Task: estimate the ωB97M-V/SMD//B3LYP-D4 result for the first intermediate in the aqueous cleavage of the Si-Si bond of SiH2(OH)-SiH3 (a cluster model of silicon) by F⁻ with NH4⁺ (3 further explicit waters, etchant at 1 mol/L, its parts already together, associative path; at this point: adduct).
Answer: Si-Si Wiberg bond order (bond to the leaving group) 0.94, intrinsic atomic orbital charge on the central Si 0.92 e, intrinsic atomic orbital charge on the leaving Si 0.28 e and Si-F Wiberg bond order (new bond) 0.36

Task: estimate the ωB97M-V/SMD//B3LYP-D4 result for the first transition state in the aqueous cleavage of the Si-Si bond of SiF3-SiH3 (a cluster model of silicon) by acid hydrolysis with H3O⁺ (3 further explicit waters, etchant at 1 mol/L, associative path; at this point: Si-O forms and H transfer).
Answer: Si-Si Wiberg bond order (bond to the leaving group) 0.91, intrinsic atomic orbital charge on the central Si 1.67 e, intrinsic atomic orbital charge on the leaving Si 0.31 e and Si-O Wiberg bond order (forming bond) 0.23

Q: What does ωB97M-V/SMD//B3LYP-D4 give for the second transition state in the aqueous cleavage of the Si-Si bond of Si(OH)3-Si(OH)3 (a cluster model of silicon) by HF (3 further explicit waters, etchant at 1 mol/L, associative path; at this point: Si-Si breaks)?
A: The Si-Si Wiberg bond order (bond to the leaving group) is 0.30, the intrinsic atomic orbital charge on the central Si is 1.85 e and the intrinsic atomic orbital charge on the leaving Si is 1.00 e.

Q: What does ωB97M-V/SMD//B3LYP-D4 give for the first transition state in the aqueous cleavage of the Si-Si bond of Si(OH)3-SiH2BH3⁻ (a cluster model of boron-doped silicon) by HF2⁻ (3 further explicit waters, etchant at 1 mol/L, associative path; at this point: Si-F forms) (remark: continuum solvation is poor at so high a charge)?
A: The Si-Si Wiberg bond order (bond to the leaving group) is 0.90, the intrinsic atomic orbital charge on the central Si is 1.49 e, the intrinsic atomic orbital charge on the leaving Si is 0.23 e and the Si-F Wiberg bond order (forming bond) is 0.20.

Q: What does ωB97M-V/SMD//B3LYP-D4 give for the second intermediate (Int2) in aqueous OH⁻ cleavage of the Si-Si bond in the SiH₂(SiH₃)-SiH₃ silicon cluster model (no further explicit waters, etchant at 1 mol/L, associative path; at this point: with the bond broken and a new group on the center)?
A: The Si-Si Wiberg bond order (bond to the leaving group) is 0.03, the intrinsic atomic orbital charge on the central Si is 0.86 e, the intrinsic atomic orbital charge on the leaving Si is -0.27 e and the Si-O Wiberg bond order (new bond) is 0.78.

Q: What does ωB97M-V/SMD//B3LYP-D4 give for the first transition state in the aqueous cleavage of the Si-Si bond of SiH(OSiH3)2-SiH3 (a cluster model of silicon's native oxide) by OH⁻ with N(CH3)4⁺ (3 further explicit waters, etchant at 1 mol/L, its parts already together, associative path; at this point: Si-O forms and H transfer)?
A: The Si-Si Wiberg bond order (bond to the leaving group) is 0.93, the intrinsic atomic orbital charge on the central Si is 1.19 e, the intrinsic atomic orbital charge on the leaving Si is 0.34 e and the Si-O Wiberg bond order (forming bond) is 0.11.

Q: What does ωB97M-V/SMD//B3LYP-D4 give for TS1 for NH₂O⁻-induced cleavage of the Si-Si bond of the Si cluster model SiH(SiH₃)(OH)-SiH₃ in water (3 further explicit waters, etchant at 1 mol/L, associative path; at this point: Si-O forms and H transfer)?
A: The Si-Si Wiberg bond order (bond to the leaving group) is 0.94, the intrinsic atomic orbital charge on the central Si is 0.72 e, the intrinsic atomic orbital charge on the leaving Si is 0.32 e and the Si-O Wiberg bond order (forming bond) is 0.19.

Task: estimate the ωB97M-V/SMD//B3LYP-D4 result for the second intermediate in the aqueous oxidation of the Si-Si bond of SiH2(OH)-SiH3 (a cluster model of silicon) by H2O2 with HCl (3 further explicit waters, etchant at 1 mol/L, its parts already together, multistep oxidation; at this point: adduct).
Answer: Si-Si Wiberg bond order (bond to the leaving group) 0.97, intrinsic atomic orbital charge on the central Si 0.81 e and intrinsic atomic orbital charge on the leaving Si 0.36 e

Q: What does ωB97M-V/SMD//B3LYP-D4 give for the first transition state in the aqueous oxidation of the Si-Si bond of SiHF2-SiH3 (a cluster model of silicon) by H2O2 with NH3 (3 further explicit waters, etchant at 1 mol/L, its parts already together, multistep oxidation; at this point: Si-O forms and H transfer)?
A: The Si-Si Wiberg bond order (bond to the leaving group) is 0.95, the intrinsic atomic orbital charge on the central Si is 1.31 e, the intrinsic atomic orbital charge on the leaving Si is 0.35 e and the Si-O Wiberg bond order (forming bond) is 0.10.

Q: What does ωB97M-V/SMD//B3LYP-D4 give for the second transition state in the aqueous cleavage of the Si-Si bond of SiF3-SiH3 (a cluster model of silicon) by OH⁻ with N(CH3)4⁺ (3 further explicit waters, etchant at 1 mol/L, its parts already together, associative path; at this point: Si-Si breaks)?
A: The Si-Si Wiberg bond order (bond to the leaving group) is 0.16, the intrinsic atomic orbital charge on the central Si is 2.04 e and the intrinsic atomic orbital charge on the leaving Si is -0.28 e.

Task: estimate the ωB97M-V/SMD//B3LYP-D4 result for the third transition state in the aqueous cleavage of the Si-Si bond of SiF3-SiH2CH3 (a cluster model of carbon-doped silicon) by water (3 further explicit waters, in pure water, associative path; at this point: Si-Si breaks and H transfer).
Answer: Si-Si Wiberg bond order (bond to the leaving group) 0.30, intrinsic atomic orbital charge on the central Si 1.91 e and intrinsic atomic orbital charge on the leaving Si 0.32 e